Calculated properties

According to DD-r2SCAN, the Ta<sub>Hf</sub>–N<sub>O</sub> pair in monoclinic hafnium dioxide [P2<sub>1</sub>/c, #14] (O sublattice position coordinated by 3 Hf atoms, mean separation 2.08 Å, total spin magnetization 1 μB (charge state +3), 0 μB (charge state +2), metastable state of the +3 defect) (remark: one charge is never the lowest (negative U); the pair isn't bound at some charges; the host also self-traps holes; such barriers missed their lab check, and real ones can be far lower) has a classical hole-capture energy barrier from the crossing of the configuration-coordinate curves, initial charge +2 of 0.04 eV and a Marcus barrier for hole capture in charge state +2 of 0.03 eV.